Calculations on Zn2Hf5O11F2 (P1) with PBEsol, quasi-harmonic to first order yield an α_L (directional mean, 300 K, PBEsol) of 8.2 ppm/°C, a PBEsol mean coefficient of linear thermal expansion (CLTE) between 300 and 1000 K of 9.5 ppm/°C, an average Grüneisen parameter at room temperature (PBEsol) of 1.53 and a PBEsol thermal pressure coefficient at room temperature of 4.44 MPa/K. Calculations on ScRe3OsSi2 (Amm2) with PBEsol, quasi-harmonic to first order yield an α_L (directional mean, 300 K, PBEsol) of 5.6 ppm/°C, a PBEsol mean coefficient of linear thermal expansion (CLTE) between 300 and 1000 K of 6.0 ppm/°C, an average Grüneisen parameter at room temperature (PBEsol) of 1.76 and a PBEsol thermal pressure coefficient at room temperature of 4.35 MPa/K.